Calculated properties

A two-dimensional (2D) nanosheet of ScGe₂SbSe₅ (P3m1) (1 ML) was studied in r2SCAN meta-GGA, where its theoretical minimum direct energy gap equals 0.886 eV.

Ga_{Se}⁰ (site 1 of 2) in Ga₃InSe₂S₂ (P3m1) (supercell size: 32 atoms, reference: pure elements) was studied in DFT-LDA (remark: doubtful: it includes the strain energy of another functional's geometry), where its formation energy equals 2.8 eV.

Within GGA-PBE, V_{N}⁰ in Ti₂CN (R3̄m) (28-atom supercell) is found to have a DOS within ~0.4 eV of EF of 0.305 states/eV per atom.

Within r2SCAN meta-GGA, LiHg3 (P63/mmc) (under +1.2% of biaxial strain in the (0001) plane) is found to have a DOS within ~0.4 eV of EF of 0.294 states/eV per atom.